Calculated properties

HSE06 on r2SCAN geometries predicts that a Ga atom (bonded to 4 O; to 5 O without the defect; 2.38 Å from the defect) at an O vacancy (charge 0; the missing O was bonded to 1 In and 2 Ga; nearest metals Ga at 1.7 Å, In at 1.9 Å, Ga at 2.4 Å, In at 3.3 Å and Ga at 3.4 Å) in amorphous InGaZnO₄ cooled from the melt at 3 K/ps (remark: such values missed their lab check; a learned potential made the glass) has a ⁷¹Ga quadrupolar coupling constant C_Q of -23.6 MHz.